First-principles data

With DFT (r2SCAN), we obtain for SrTiO3 [Amm2] a calculated direct gap Eg,dir of 2.677 eV. Experimentally, SrTiO3 (cubic perovskite, Pm-3m) has a smallest direct gap of 3.75 eV.
Calculations on AgAu3Ga4O8 [R-3m] (on the lattice of AgAu3In4O8) with hybrid DFT (HSE06) yield a calculated direct gap Eg,dir of 0.820 eV.
With vdW-DF2, we obtain for SrPb2Te3 [P-3m1] a calculated direct gap Eg,dir of 1.294 eV.
With DFT-PBEsol, we obtain for PbAg2GeS3Se [P21] a calculated direct gap Eg,dir of 0.549 eV.